Simulation summary

With LAK on r²SCAN geometries, we obtain for an In atom (bonded to 5 O; 3.28 Å from the defect) at interstitial H (charge -1; as H on metal; nearest metals Zn at 1.6 Å, Zn at 1.7 Å, Ga at 3.1 Å, In at 3.3 Å and In at 3.3 Å) in amorphous 3:1:2 indium-gallium-zinc oxide (remark: such values missed their lab check, which had only other elements; a learned potential made the glass; usually not the lowest form at this charge) an indium-115 quadrupolar coupling C_Q of -415 MHz.
With DFT-r2SCAN, we obtain for an In atom (bonded to 6 O at 2.07 to 2.30 Å) in InGaZnO$_4$ (amorphous, quench rate = 270 K/ps) (quenched sample no. 2, free of defects) (remark: such values missed their lab check, which had only other elements; a learned potential made the glass) an indium-115 quadrupolar coupling C_Q of -134 MHz and an asymmetry parameter of the nuclear quadrupole interaction of 0.35.
With HSE06 on r²SCAN geometries, we obtain for an In atom (bonded to 4 O; 3.67 Å from the defect) at an O vacancy holding one H (charge -1; as H on metal; the missing O was bonded to 4 In; nearest metals In at 1.7 Å, In at 1.9 Å, In at 2.2 Å, In at 3.1 Å and In at 3.7 Å) in amorphous 10:1:1 indium-gallium-zinc oxide (remark: such values missed their lab check, which had only other elements; a learned potential made the glass; it may ionize in a larger cell; metals trap two of the electrons, and in HSE06 such forms are almost never as stable as charge +1) an indium-115 quadrupolar coupling C_Q of 113 MHz.
With DFT-r2SCAN, we obtain for an In atom (with a share of the trapped electrons; neighbours O at 2.08, 2.13, 2.23 and 2.52 Å; nearest metal Ga at 2.69 Å; 1.69 Å from the defect) at an O vacancy (charge 0; the missing O was bonded to 1 In, 1 Ga and 1 Zn; nearest metals Ga at 1.5 Å, In at 1.7 Å, Zn at 2.3 Å, In at 3.2 Å and Zn at 3.4 Å) in amorphous 4:2:3 indium-gallium-zinc oxide (remark: such values missed their lab check, which had only other elements; a learned potential made the glass) an indium-115 quadrupolar coupling C_Q of -351 MHz and an asymmetry parameter of the nuclear quadrupole interaction of 0.39.
Calculations on an In atom (bonded to 5 O at 2.05 to 2.21 Å) in amorphous In-Zn-O with In:Zn = 1:2 (quenched sample no. 1, free of defects) with LAK on r²SCAN geometries (remark: such values missed their lab check, which had only other elements; a learned potential made the glass) yield an indium-115 quadrupolar coupling C_Q of -193 MHz.
With HSE06 on r²SCAN geometries, we obtain for an In atom (bonded to 5 O at 2.06 to 2.16 Å) in amorphous In-Zn oxide (In:Zn = 1:3) (defect-free, quenched sample 4) (remark: such values missed their lab check, which had only other elements; a learned potential made the glass) an indium-115 quadrupolar coupling C_Q of 266 MHz.